Simulation summary

formula; space group; theory; remark; formation energy per atom [eV/atom]; expt.
TaHfC2; P2/m, #10; GGA-PBE; -; -0.86; -
Hf2ZrBa3O9; P-3m1, #164; r²SCAN; -; -3.64; -
cubic sodium tungstate; -; GGA-PBE; -; -2.15; formation enthalpy -369 kcal/mol (298 K)
InScO3; R32, #155; SevenNet-l3i5 (machine-learned potential); -; -2.53; -
Rh3W; P63/mmc, #194; GGA-PBE; doubtful: it includes the strain energy of another functional's geometry; -0.25; -
LiSbS2; C2/c, #15; GGA-PBE; -; -0.68; -
Ga6P5As; C222, #21; SCAN; doubtful: it includes the strain energy of another functional's geometry; -0.44; -
MoCrC2; P-3m1; GGA-PBE; -; 0.02; -